Crystal & Symmetry & Case & Theory & Calculated energy gap [eV] \\
\hline
trigonal V2HfS3Se3 & P3m1 & on the lattice of HfSn2S3Se3 & rev-vdW-DF2 & 0.00 \\